Calculated properties

formula	system	theory	remark	result
hydroxylated α-Al₂O₃(0001), with 15.3 bridging OH per nm²	reaction O-H* + Al2Me6 → O-Al2Me5* + CH4 (first ligand exchange), 1.37 nm² surface cell	transition-state theory on HSE06-D3(BJ)//r2SCAN+rVV10	r2SCAN+rVV10 missed its lab check on barriers; a lower path may exist	lg(k/s⁻¹) for passage over the barrier from the adsorbed state at 100 °C 3.1; lg(k/s⁻¹) for passage over the barrier from the adsorbed state at 200 °C 5.2; lg(k/s⁻¹) for passage over the barrier from the adsorbed state at 300 °C 6.6; lg(k/s⁻¹) for passage over the barrier from the adsorbed state at 400 °C 7.6
SiO₂(101) surface in the α-cristobalite phase with a silanol number of 4.9 OH/nm² (single silanols)	etch step (*O)3SiF + HF(g) + H2O(g) → (*O)2SiF2 + *OH + H2O(g) (HF breaking the Si-O back bond, with H2O as the proton's relay; biaxially strained by -2%), 1.57 nm² supercell	transition-state theory on HSE06-D3(BJ)//r2SCAN+rVV10 with a CCSD(T) cluster correction	r2SCAN+rVV10 missed its lab check on barriers	log10 of the rate constant in s⁻¹ for passage from the adsorbed state through the TS at 25 °C -13.5; log10 of the rate constant in s⁻¹ for passage from the adsorbed state through the TS at 250 °C -2.8; log10 of the rate constant in s⁻¹ for passage from the adsorbed state through the TS at 600 °C 2.8
hydroxylated rutile SnO₂(110) with 4.7 terminal OH and 4.7 μ-OH per nm²	reaction OH* + H2O2 → OOH* + H2O (surface group's replacement), surface cell area 1.29 nm²	transition-state theory on r2SCAN+rVV10	not checked against measurements; a lower path may exist; sensitive to the slab's thickness	common logarithm of the rate constant in s⁻¹ for the adsorbed reactant to cross the barrier at 300 °C 3.4; common logarithm of the rate constant in s⁻¹ for the adsorbed reactant to cross the barrier at 400 °C 4.7
Si(100)-(2×1) fully terminated by H–Si–Si–OH dimers, all oriented the same way along the row	reaction O-H* + O-SiH2(NEt2)* → (O)2SiH2* + HNEt2 (later ligand exchange; following O-H* + SiH2(NEt2)2 → O-SiH2(NEt2)* + HNEt2; the grafted Si is bonded to one O of the surface), 1.18 nm² surface cell	transition-state theory on r2SCAN+rVV10	this method missed its lab check on barriers; may be largely strain	log₁₀[k(100 °C)/s⁻¹] for the barrier-crossing step 1.2; log₁₀[k(200 °C)/s⁻¹] for the barrier-crossing step 3.5; log₁₀[k(300 °C)/s⁻¹] for the barrier-crossing step 5.1; log₁₀[k(400 °C)/s⁻¹] for the barrier-crossing step 6.2
otherwise bare Ge(001)-(2×1)	reaction SH* → S* + H* (decomposition of an adsorbed fragment; the group's H moves to a surface Ge atom that is bonded to its site, and its S atom bonds to a surface Ge atom that is two bonds from its site) at neighbouring atoms of two dimers in one row (Ge-SH and Ge-H), surface cell area 2.56 nm²	transition-state theory on r2SCAN+rVV10	this method missed its lab check on barriers; a state with two lone dangling bonds may have a lower, spin-polarized form	lg(k/s⁻¹) at 300 °C 2.9; lg(k/s⁻¹) at 400 °C 4.3; lg(k/s⁻¹) at 500 °C 5.3
NH₂/NH-terminated β-Si₃N₄(0001) (6.0 NH₂ nm⁻², 6.0 NH nm⁻²)	reaction Cr(CO)6 → Cr(CO)5* + CO (neutral ligand's displacement), surface cell area 1.50 nm²	transition-state theory on r2SCAN+rVV10	not checked against measurements	common logarithm of the rate constant in s⁻¹ for the adsorbed reactant to cross the barrier at 300 °C -0.7; common logarithm of the rate constant in s⁻¹ for the adsorbed reactant to cross the barrier at 400 °C 1.3
fluorinated In₂O₃(111) surface of the bixbyite phase at a F coverage of 3.4 nm⁻²	ligand transfer F* + SOCl2 → Cl* + SOFCl, which hands Cl to a top In atom (originally bonded to 3 O and 3 F), surface unit cell of 1.78 nm²	transition-state theory on HSE06-D3(BJ)//r2SCAN+rVV10	r2SCAN+rVV10 missed its lab check on barriers; a higher saddle may lie on the way; the barrier may be largely the molecule's release from another site; the products lie above the transition state; the reagent may bind far more strongly at the surface's O	lg(k/s⁻¹) at 150 °C, reactant already adsorbed -3.7; lg(k/s⁻¹) at 250 °C, reactant already adsorbed -0.6; lg(k/s⁻¹) at 350 °C, reactant already adsorbed 1.5
hydroxylated anatase TiO2(001), with 4.7 terminal OH per nm²	reaction OH* + EtOH → OEt* + H2O (surface group's replacement), 1.28 nm² cell	transition-state theory on ωB97M-V//r2SCAN+rVV10	not checked against measurements; the products lie above the transition state	common logarithm of the rate constant in s⁻¹ for the adsorbed reactant to cross the barrier at 400 °C 10.5
NH-terminated TiN(111) with NH at every N site of the next layer	reaction N-H* + SiH2(NEt2)2 → N-SiH2(NEt2)* + HNEt2 (first ligand exchange), surface cell area 0.93 nm²	transition-state theory on rev-vdW-DF2//r2SCAN+rVV10	r2SCAN+rVV10 missed its lab check on barriers; a higher saddle may lie on the way; crowded by its periodic images; the products lie above the transition state	common logarithm of the rate constant in s⁻¹ for the adsorbed reactant to cross the barrier at 100 °C -0.2; common logarithm of the rate constant in s⁻¹ for the adsorbed reactant to cross the barrier at 200 °C 2.4; common logarithm of the rate constant in s⁻¹ for the adsorbed reactant to cross the barrier at 300 °C 4.0; common logarithm of the rate constant in s⁻¹ for the adsorbed reactant to cross the barrier at 400 °C 5.2